Calculated properties

ordered Sn0.5Ge0.5Te (space group R3m), temperature: 300, bands: hse06, carriers: holes, doping: 19 by AMSET without the carriers' screening of phonons (r2SCAN's bands fitted to HSE06's, with spin-orbit coupling) => Fröhlich scattering fraction for holes in the impurity-free crystal at 300 K 78 %, polar optical phonon scattering rate of holes in the pure crystal at 300 K 18.5 per ps, hole conductivity σp from AMSET (10¹⁹ holes/cm³, 300 K) 554 S/cm, thermoelectric power from AMSET for 10¹⁹ holes/cm³ at 300 K 173 uV/K